Q: What does r2SCAN meta-GGA give for the AlIrO₁₂W₂Y₂(103) surface (P2₁) (on: cation)?
A: The adsorption energy of H2O on a metal or metalloid ion is -1.72 eV, the adsorption energy of NH3 on a metal or metalloid ion is -2.20 eV and the adsorption energy of H2O on a metal or metalloid ion less that of NH3 is 0.48 eV.

Q: What does r2SCAN+U give for the CrO₆TaTi(11-2) surface (Pc) (remark: with the H2O split)?
A: The adsorption energy of H2O on a metal or metalloid ion is -2.08 eV and the adsorption energy of H2O on a metal or metalloid ion less that of NH3 is -0.27 eV.

Task: estimate the r2SCAN+U result for the (100) surface of manganese dioxide (MnO₂) (I4/m) (on: cation).
Answer: adsorption energy of H2O on a metal or metalloid ion -1.88 eV, adsorption energy of NH3 on a metal or metalloid ion -1.75 eV and adsorption energy of H2O on a metal or metalloid ion less that of NH3 -0.13 eV

Task: estimate the r2SCAN+U result for the Cr₅O₁₂(100) surface (Ia-3d).
Answer: adsorption energy of H2O on a metal or metalloid ion -1.39 eV, adsorption energy of NH3 on a metal or metalloid ion -1.70 eV and adsorption energy of H2O on a metal or metalloid ion less that of NH3 0.32 eV

Q: What does r2SCAN+U give for the Mn₁₁O₂₁Ta₄(0001) surface (P-3c1)?
A: The adsorption energy of H2O on a metal or metalloid ion is -0.84 eV, the adsorption energy of NH3 on a metal or metalloid ion is -0.87 eV and the adsorption energy of H2O on a metal or metalloid ion less that of NH3 is 0.03 eV.

Q: What does r2SCAN meta-GGA give for the (110) surface of titanium dioxide(H) (on: cation)?
A: The adsorption energy of H2O on a metal or metalloid ion is -0.86 eV, the adsorption energy of NH3 on a metal or metalloid ion is -1.06 eV and the adsorption energy of H2O on a metal or metalloid ion less that of NH3 is 0.21 eV.

Q: What does r2SCAN meta-GGA give for the (01-12) surface of MoTeO6 (R-3) (on: cation)?
A: The adsorption energy of H2O on a metal or metalloid ion is -1.03 eV, the adsorption energy of NH3 on a metal or metalloid ion is -1.53 eV and the adsorption energy of H2O on a metal or metalloid ion less that of NH3 is 0.50 eV.

Q: What does r2SCAN meta-GGA give for the (010) surface of Sr2CeOsO6 (P21/c) (on: cation) (remark: with the H2O split)?
A: The adsorption energy of H2O on a metal or metalloid ion is -1.80 eV and the adsorption energy of CO on a metal or metalloid ion less that of H2O is -1.15 eV.

Task: estimate the r2SCAN meta-GGA result for the CaO₅SiTc(100) surface (C2/c) (on: cation) (remark: with the H2O split).
Answer: adsorption energy of H2O on a metal or metalloid ion -1.69 eV and adsorption energy of H2O on a metal or metalloid ion less that of NH3 -0.05 eV

Q: What does r2SCAN+U give for the Cd₂CoO₆Te(001) surface (P2₁/c) (on: cation)?
A: The adsorption energy of H2O on a metal or metalloid ion is -1.13 eV, the adsorption energy of NH3 on a metal or metalloid ion is -1.21 eV and the adsorption energy of H2O on a metal or metalloid ion less that of NH3 is 0.08 eV.

Q: What does r2SCAN meta-GGA give for the B₆CoDy₅O₁₈(10-14) surface (P-3) (on: cation)?
A: The adsorption energy of H2O on a metal or metalloid ion is -1.36 eV, the adsorption energy of NH3 on a metal or metalloid ion is -1.79 eV and the adsorption energy of H2O on a metal or metalloid ion less that of NH3 is 0.43 eV.